First-principles data

Si-doped orthorhombic Pbcn HfO$_2$ with 6.25% of cation sites doped (epitaxially strained to the (001) plane of the polar phase at 0% biaxial strain, in its own lowest-energy orientation, single Hf$_{30}$Si$_2$O$_{64}$ SQS) was studied in r²SCAN (remark: not checked against measurements), where its shortest edge of the pseudocubic cell equals 4.997 Å, its middle edge of the pseudocubic cell equals 5.298 Å and its longest edge of the pseudocubic cell equals 5.542 Å.
Within r2SCAN+rVV10, the reaction C2H2(g) → C2H2* (addition to dangling bonds; one C atom bonds to each site) at the two atoms of one dimer (bare Si and bare Si) on clean Si(001)-2×1 (2.36 nm² cell) is found to have a C-Si distance at the transition state (a bond that the reaction forms, shorter of two) of 2.00 Å, a C-Si distance at the transition state (a bond that the reaction forms, longer of two) of 3.02 Å and a lower bound on the transition state's imaginary frequency of 102 cm-1.
Within r2SCAN + transition-state theory, H interstitial in amorphous InGaZnO$_4$ (cooling rate 270 K/ps) (168-atom supercell, sample 6) (remark: a learned potential made the glass; not checked against measurements) is found to have a ratio of the proton's diffusivity to the deuteron's (at 100 °C) of 2.0, a ratio of the proton's diffusivity to the deuteron's (at 200 °C) of 1.7, a ratio of the proton's diffusivity to the deuteron's (at 300 °C) of 1.6 and a ratio of the proton's diffusivity to the deuteron's (at 400 °C) of 1.5.
Within HSE06, a Rh-for-Hf substitution (Rh$_\text{Hf}$) in monoclinic HfO$_2$ (space group P2$_1$/c) (remark: less sure for a partly filled d or f shell; the host's gap may be too narrow) is found to have a transition level above valence band (+1/0) of 0.87 eV, a transition level below conduction band (+1/0) of 4.81 eV, a transition level above valence band (0/-1) of 1.78 eV and a transition level below conduction band (0/-1) of 3.90 eV.
the gas-phase dissociation NbBr → Nb + Br was studied in B2GP-PLYP-D3(BJ)//ωB97X-D3(BJ) (remark: not checked against measurements; includes a large, rough spin-orbit shift), where its bond dissociation energy at 0 K equals 4.01 eV.
Within HSE06 (partly with r2SCAN force constants) + T-matrix and Boltzmann transport, a Pt-for-Al substitution (Pt$_\text{Al}$) in alpha-Al$_2$O$_3$ (q = +1, w/o free-carrier scattering, directional avg.) (remark: the same calculation in r2SCAN missed its lab check on dopants that give free carriers; the defect's scattering is probably a little low) is found to have a lattice thermal conductivity at 300 K (1e17 defects/cm³) of 37.3 W/(m K), a lattice thermal conductivity at 300 K (1e18 defects/cm³) of 37.0 W/(m K), a lattice thermal conductivity at 300 K (1e19 defects/cm³) of 34.7 W/(m K), a lattice thermal conductivity at 300 K (1e20 defects/cm³) of 24.7 W/(m K) and a lattice thermal conductivity at 300 K (1e21 defects/cm³) of 10.6 W/(m K).
the fluorine–cadmium neutral-atom pair in isolation (sign convention: + for a positive Cd end, state: lowest found) was studied in scalar-relativistic r2SCAN, where its dipole moment (0.2 Å apart) equals -1.64 D, its dipole moment (0.25 Å apart) equals -1.09 D, its dipole moment (0.3 Å apart) equals -1.38 D, its dipole moment (0.35 Å apart) equals -2.87 D, its dipole moment (0.4 Å apart) equals -3.14 D and its dipole moment (0.45 Å apart) equals -1.52 D.
Within HSE06 ΔSCF on r2SCAN+rVV10 geometries, a C atom (in C12H15HfO; bonded to H, 2 C and Hf; one of 8 alike) of the adsorbed product of the step O-Hf(MeCp)2(OMe)* + H2O + H2O → O-Hf(MeCp)2(OH)* + MeOH + H2O (earlier: Hf(MeCp)2Me(OMe) binds at O-H and loses Me as CH4) on α-cristobalite SiO$_2$ (101) with silanol number α$_{OH}$ = 4.9 nm⁻² (single silanols) (adsorption density 0.61 nm⁻²) (remark: its lab check passed, but had no case like this; the product may have lower forms) is found to have a core-level C 1s binding energy (from the vacuum level of the adsorbate-free surface, calibrated to one measured line) of 290.32 eV.
RuO4 adsorbed on a full inhibitor layer of trichloro(propyl)silane (bound by Si(nPr)Cl3 → SiC3H7Cl* + 2 Cl*; 1.3 per nm²), less one molecule per cell, on bare Ru(0001) slab (1.57 nm² surface unit cell) was studied in transition-state theory on optB88-vdW//r2SCAN+rVV10 (remark: not checked against measurements; with estimated vibrations), where its Arrhenius activation energy of molecular desorption (250 °C) equals 4.22 eV, its log10 of the rate constant of molecular desorption in s⁻¹ (150 °C) equals -32.6, its log10 of the rate constant of molecular desorption in s⁻¹ (250 °C) equals -22.9 and its log10 of the rate constant of molecular desorption in s⁻¹ (350 °C) equals -16.4.
Within r2SCAN on HSE06 geometries, the H–H complex (H$_\text{i}$–H$_\text{i}$) in orthorhombic N2 O1 Si2 (space group Cmc2$_1$) (charge +1, spin 1/2, about C1 symmetry, nucleus: Si with 1 O at 1.62 Å and 3 N at 1.72 to 1.73 Å, 2.72 Å from the atom with the most spin) (remark: this charge is never the stable one; the isotropic part lacks core polarization) is found to have an isotropic ²⁹Si hyperfine coupling a of -1.31 MHz and an axial ²⁹Si hyperfine coupling b (A∥ = a + 2b) of -0.63 MHz.
Within rev-vdW-DF2//r2SCAN+rVV10, the reaction Hf(NMe2)4 → C8H23HfN4* + H* (by C-H scission; Hf(NMe2)4 = tetrakis(dimethylamido)hafnium) on bare W(110) slab (1.13 nm² surface unit cell) (remark: not checked against measurements) is found to have a reaction energy (from the separated reactants to the adsorbed products) of -4.13 eV.
a freestanding (101)-oriented ZrO$_2$ thin film 4 cation layers thick, cut from the ferroelectric orthorhombic Pca2_1 phase (1 O²⁻ relocated to the positive face from the negative face for every 74 Å², 1 by 2 surface cell, polar direction parallel to c) was studied in one-shot HSE06 on r2SCAN+rVV10 orbitals and geometries (remark: this method missed its lab check; it may have no barrier to the lower form; only metastable; the k-mesh can miss a band edge), where its ionisation energy (from the bulk band edge, polarization's positive face) equals 7.59 eV and its ionisation energy (from the bulk band edge, polarization's negative face) equals 7.63 eV.
the sodium–barium neutral-atom pair in isolation (zero of energy at infinitely separated atoms, lowest electronic state obtained) was studied in scalar-relativistic LDA (remark: not checked against measurements), where its interaction energy (1.8 Å apart) equals 7.664 eV, its interaction energy (2 Å apart) equals 4.172 eV, its interaction energy (2.2 Å apart) equals 2.372 eV, its interaction energy (2.4 Å apart) equals 1.373 eV, its interaction energy (2.6 Å apart) equals 0.771 eV and its interaction energy (2.8 Å apart) equals 0.315 eV.
Within ωB97M-V//ωB97X-D3(BJ), the gas-phase dissociative ionization e⁻ + SiFClI → SiFCl + I⁺ + 2 e⁻ (remark: not checked against measurements) is found to have a thermochemical threshold energy at 0 K of 11.38 eV.
Within rev-vdW-DF2, a methylcyclopentadienyl (MeCp) adlayer on the (111) face of iridium (1.03 nm² surface supercell) (remark: not checked against measurements; a forced packing, past saturation) is found to have a mean formation energy per adsorbate (3.9 per nm², against CH4(g) and H2(g)) of 5.40 eV.
HfO$_2$ (Pca2₁) doped with Sn at 18.8% of the cation sublattice (0 GPa, one Hf$_{26}$Sn$_6$O$_{64}$ quasirandom supercell, spatially uniform +P to −P switching, cross-plane oxygen motion through Pbcm) was studied in r²SCAN (remark: the same calculation in r2SCAN+rVV10 missed its lab check; real films switch at far lower fields), where its intrinsic coercive field from the path's steepest slope (forward) equals 17.3 MV/cm and its intrinsic coercive field from the path's steepest slope (backward) equals 17.0 MV/cm.